Compound & Space group & Case & Theory & Remark & Result \\
\hline
cubic Si (elemental silicon) & Fd-3m & O dopant at an Si lattice site, 1/2⟨110⟩{001} Lomer edge dislocation,, Burgers vector 1/2⟨110⟩, line along ⟨110⟩, glide plane (001), core structure: 5/7 ring, one defect per 15.4 Å of line & DFT (r2SCAN) & the crystal between the cell's cores is strongly sheared & nearest-neighbor distance of O at the dislocation core, charge state 0 1.69 Å; q_Löwdin(O) at the dislocation core, defect charge q = 0 -0.78 e; distance of the lowest-energy site from the dislocation core centre, charge state 0 2.0 Å; excess Voronoi volume, in the undecorated dislocation core, of the lowest-energy site for defect charge 0 -7.1 % \\
SiC & F-43m & O on C's site at the C core of the 90° Shockley partial, Burgers vector 1/6⟨112⟩, line along ⟨110⟩, glide plane (111), core structure: glide set, with the double-period reconstruction, one defect per 12.3 Å of line & DFT (r2SCAN) & - & shortest interatomic distance from O in the bulk crystal (charge state +2) 2.00 Å; Löwdin partial charge of O in the bulk for the +2 charge state -0.68 e \\
cubic GaAs (gallium monoarsenide) & F-43m & O interstitial at the As-core Lomer dislocation, Burgers vector 1/2⟨110⟩, line along ⟨110⟩, glide plane (001), core structure: 5/7 ring, one defect per 16.0 Å of line & DFT (r2SCAN) & the crystal between the cell's cores is strongly sheared & nearest-neighbor distance of O at the dislocation core, charge state -2 1.89 Å; q_Löwdin(O) at the dislocation core, defect charge q = -2 -0.73 e; distance of the lowest-energy site from the dislocation core centre, charge state -2 1.7 Å; excess Voronoi volume, in the undecorated dislocation core, of the lowest-energy site for defect charge -2 12.9 % \\